Computed values

WC run on Mg4CuO5 [I4/mmm], Bi substituting for Cu, 1 in 5 finished: D(E) averaged from about 0.4 eV below to about 0.4 eV above EF = 0.173 states/eV per atom, net spin magnetization integrated over the cell = 0.006 μ_B, largest on-site spin moment = 0.001 μ_B
HSE06 run on trigonal Fe2Si (diiron silicide) [P-3m1], As substitutional on Si, substitution level 1/12 finished: D(E) averaged from about 0.4 eV below to about 0.4 eV above EF = 0.345 states/eV per atom, near-EF spin polarization = -26.80 %, net spin magnetization integrated over the cell = 53.48 μ_B, largest on-site spin moment = 2.984 μ_B
r2SCAN run on cubic BaCa3Pd [Pm-3m] finished: D(E) averaged from about 0.4 eV below to about 0.4 eV above EF = 0.847 states/eV per atom
r2SCAN run on monoclinic Ir4Ni [C2/m] finished: D(E) averaged from about 0.4 eV below to about 0.4 eV above EF = 0.992 states/eV per atom, near-EF spin polarization = -12.72 %, largest on-site spin moment = 0.627 μ_B
PBEsol run on tetragonal MgWPt2 [P4/mmm], Pb substitutional on Mg, substitution level 1/8 finished: D(E) averaged from about 0.4 eV below to about 0.4 eV above EF = 0.516 states/eV per atom
SOGGA run on monoclinic Co3NiP4 [Pm], neutral missing Ni atom, 32-atom supercell finished: D(E) averaged from about 0.4 eV below to about 0.4 eV above EF = 0.526 states/eV per atom
r2SCAN run on rhombohedral BaCa2Mg2In2 [R-3m], Pb substitutional on In, substitution level 1/8 finished: D(E) averaged from about 0.4 eV below to about 0.4 eV above EF = 0.444 states/eV per atom
OFR2 run on trigonal WHfTiS6 [P312] finished: D(E) averaged from about 0.4 eV below to about 0.4 eV above EF = 0.407 states/eV per atom, near-EF spin polarization = 15.51 %, largest on-site spin moment = 1.095 μ_B
r2SCAN run on tetragonal Co8Fe4Si3Ge [P4/mmm] finished: D(E) averaged from about 0.4 eV below to about 0.4 eV above EF = 0.371 states/eV per atom, largest on-site spin moment = 3.178 μ_B, mixing enthalpy with respect to Pm-3m Co2FeSi and Pm-3m Co2FeGe = 3.728 meV per atom
vdW-DF2 run on Pb2ZnHgTe4 [P2/m] finished: D(E) averaged from about 0.4 eV below to about 0.4 eV above EF = 0.275 states/eV per atom
r2SCAN run on hexagonal Pd3Au2In3 [P6_3/mcm], Ag substitutional on Au, substitution level 1/8 finished: D(E) averaged from about 0.4 eV below to about 0.4 eV above EF = 0.409 states/eV per atom
HSE06 run on monoclinic TiCo6Si5 [P2/m], neutral missing Si atom (8-fold site), 48-atom supercell finished: D(E) averaged from about 0.4 eV below to about 0.4 eV above EF = 0.214 states/eV per atom, near-EF spin polarization = 42.14 %, largest on-site spin moment = 1.189 μ_B
r2SCAN run on Ru2IrCo2 [R3m], Au substituting for Co (next to 6 Co and 6 Ru), 7.14% Au finished: D(E) averaged from about 0.4 eV below to about 0.4 eV above EF = 1.069 states/eV per atom, near-EF spin polarization = -16.49 %, net spin magnetization integrated over the cell = 31.51 μ_B, largest on-site spin moment = 2.021 μ_B
PBEsol run on tetragonal Mn3AgN [P-4m2] finished: D(E) averaged from about 0.4 eV below to about 0.4 eV above EF = 0.827 states/eV per atom, largest on-site spin moment = 2.645 μ_B; vs experiment: Mn3AgN (Pm-3m): ordered moment 3.1 μB (for Mn)
SCAN+rVV10 run on A15 V3Sn finished: D(E) averaged from about 0.4 eV below to about 0.4 eV above EF = 1.252 states/eV per atom
r²SCAN+D3(BJ) run on monoclinic TaSn2S4Se2 [C2/m], neutral antisite Ta on the Sn sublattice, 27-atom supercell finished: D(E) averaged from about 0.4 eV below to about 0.4 eV above EF = 0.299 states/eV per atom